Calculated properties

At the r2SCAN meta-GGA level, Si on As's site at the Ga core of the Frank partial of vacancy type in GaAs in F-43m (Burgers vector 1/3⟨111⟩, line along ⟨110⟩, fault plane (111), lowest core structure found, one defect per 16.0 Å of line) (remark: not checked against measurements; includes the potential of a charged line, which depends on the cell) shows a Fermi level above the bulk VBM at which the defect at the core changes between charge states 0 and -1 of 0.14 eV.

At the r2SCAN meta-GGA level, interstitial germanium atom at a 90° Shockley partial dislocation in Si in Fd-3m (Burgers vector 1/6⟨112⟩, line along ⟨110⟩, glide plane (111), core structure: glide set, with the double-period reconstruction, one defect per 15.4 Å of line) (remark: not checked against measurements) shows a Fermi level above the bulk VBM at which the defect at the core changes between charge states +1 and 0 of 0.32 eV, a Fermi level above the bulk VBM at which the defect at the core changes between charge states 0 and -1 of 0.51 eV and an ε(+2/0) − E_VBM in the bulk of 0.42 eV.

According to r2SCAN meta-GGA, substitutional C on the In site at the In-core 90° Shockley partial in InP in F-43m (Burgers vector 1/6⟨112⟩, line along ⟨110⟩, glide plane (111), core structure: glide set, with the double-period reconstruction, one defect per 16.7 Å of line) (remark: not checked against measurements; includes the potential of a charged line, which depends on the cell) has a Fermi level above the bulk VBM at which the defect at the core changes between charge states +2 and 0 of 0.68 eV.

At the r2SCAN meta-GGA level, Ni on Si's site at the Si core of the 90° Shockley partial in SiC in F-43m (Burgers vector 1/6⟨112⟩, line along ⟨110⟩, glide plane (111), core structure: glide set, with the double-period reconstruction, one defect per 12.3 Å of line) (remark: not checked against measurements) shows a Fermi level above the bulk VBM at which the defect at the core changes between charge states +1 and 0 of 0.67 eV, a Fermi level above the bulk VBM at which the defect at the core changes between charge states 0 and -1 of 1.43 eV, an ε(+2/+1) − E_VBM in the bulk of 0.03 eV, an ε(+1/0) − E_VBM in the bulk of 0.41 eV and an ε(0/-1) − E_VBM in the bulk of 0.86 eV.